DFT results

compound & case & method & remark & zero-point correction to the activation energy of diffusion [eV] \\
\hline
one bromine atom introduced into the amorphous Ru$_{50}$Ta$_{50}$ structure & mean of the per-cell values & r²SCAN & not checked against measurements; a site's energy may be too low, if the glass itself settled; a most stable site has a host atom moved to another place, and a lower one may have been missed; the chain of hops may not join up in DFT; a learned potential made the glass & 0.00 \\